DFT results

ordered MgS0.5Se0.5 (P-4m2) was studied in PW91, where its volume per atom equals 24.9 A^3/atom. Within PBEsol, CdMg2ZnO4 (Amm2) (+1.2% isotropic strain within the (001) plane) is found to have a volume per atom of 13.6 A^3/atom.